Simulation summary

C3 Sc2 Y4 [C2/m] by r2SCAN => mean distance from the Y site to its 3 nearest neighbours 2.472 Å
Al1 S1 Se2 Te1 Tl1 Zn1 [P1] by HSE06 => density 5.363 g/cm³, mean distance to the nearest neighbour 2.421 Å, lattice constant a 5.639 Å, lattice constant b 5.665 Å, lattice constant c 7.030 Å, mean distance from Se to its 3 nearest neighbours 2.528 Å
CdPbO3 [R-3], on the lattice of CdSnO3 by LDA => theoretical band gap 0.0 eV
Sn2ZrS4Te2 [P3m1] by HSE06 => theoretical band gap 0.0 eV
La2Zn2AsSbO2 [P4mm] by LDA (remark: without LO-TO splitting) => highest zone-center phonon frequency 434 cm-1
Hf1 In1 Sc2 [P4/mmm] by r2SCAN => resistivity times mean free path, ρλ (in the basal plane) 10.57 10⁻¹⁶ Ω m², resistivity times mean free path, ρλ (along c) 25.43 10⁻¹⁶ Ω m²
Mg4 O1 Se3 [P-43m], on the lattice of Mg4Te3O by HSE06 => theoretical smallest direct gap 1.787 eV
Al8 Y1 Zr3 [R3m] by optB88-vdW => volume 19 Å³/atom
Ag1 S1 [C2/m] by HSE06 (remark: doubtful: it relaxed to a cell whose proportions differ from the given one's by over 8%) => theoretical band gap 0.0 eV
B1 Cu1 Hg2 S4 [I-4], -0.75% uniaxial strain along [100] by r2SCAN => energy relative to the unstrained cell 0.196 meV/atom, uniaxial stress, positive in tension -0.435 GPa
Al3 In1 N6 Sc2 [P-3m1] by HSE06 => theoretical band gap 2.4 eV
Al2 Ga1 La3 Y3 Zn3 [Imm2] by TM (remark: doubtful: it includes the strain energy of another functional's geometry) => energy of mixing from LaYZnAl and LaYZnGa in the F-43m structure -0.701 meV/atom
Al2 As2 In1 P1 [Cm] by PBEsol => transverse speed of sound in a polycrystal 2.985 km/s, elastic Debye temperature 345.5 K
AgIn2PSe2 [I-4m2], -1% biaxial strain in the (001) plane by CAM-B3LYP => theoretical smallest direct gap 3.561 eV
TiV5Sb2 [P-4m2] by HSE06 => volume 15 Å³/atom
MgCd4Hg3S8 [P3m1] by r2SCAN => mean electron effective mass 0.11 m_e
Cd2 Cs1 K1 Po2 S1 [Cm] by PBEsol => bulk modulus 16 GPa
Ba1 Ga1 Sr1 Zn1 [R3m] by HSE06 => theoretical band gap 0.0 eV
As1 Ga2 In3 Sb4 [Imm2] by SCAN+rVV10 (remark: doubtful: it includes the strain energy of another functional's geometry) => formation energy -0.2 eV/atom
C1 N2 Nb2 Ti2 [Imm2] by r²SCAN+SOC => volume 12 Å³/atom
ZrSn2CuN [P4/mmm] by PBEsol => volume 18 Å³/atom
Ba1 In4 Sr3 Zn4 [Pm] by BEEF-vdW => formation energy -0.4 eV/atom
β-Si3N4 [P6_3/m], +3.38% shear strain between [0001] and [11-20] by vdW-DF3-opt2 => energy relative to the unstrained cell 3.650 meV/atom, shear stress 3.267 GPa
Al1 Cu1 Pt2 [Pmmm] by PBEsol => lowest optical phonon at the zone centre (negative if imaginary) 88.17 cm⁻¹, electron-phonon coupling constant λ 0.152, electrons' mean free path at 300 K 28.22 nm